Simulation summary

Within r²SCAN+U, Rb2MgCrF6 (I4/mmm) is found to have a depth of the other spin channel's band edge below the valence band maximum of 4.13 eV and an energy of the other spin channel's band edge above the conduction band minimum of 1.22 eV.
CeYZn2As2O2 (P4mm) was studied in r2SCAN, where its depth of the other spin channel's band edge below the valence band maximum equals 0.84 eV and its energy of the other spin channel's band edge above the conduction band minimum equals 0.18 eV.
Ag2F6HHg (Pc) was studied in r2SCAN, where its depth of the other spin channel's band edge below the valence band maximum equals 0.23 eV and its energy of the other spin channel's band edge above the conduction band minimum equals 1.07 eV.
Within r²SCAN+rVV10, PuS3 (P21/m) is found to have a depth of the other spin channel's band edge below the valence band maximum of 0.66 eV and an energy of the other spin channel's band edge above the conduction band minimum of 1.23 eV.
AgMgPdF6 (C2/c) was studied in r2SCAN, where its depth of the other spin channel's band edge below the valence band maximum equals 0.33 eV and its energy of the other spin channel's band edge above the conduction band minimum equals 0.60 eV.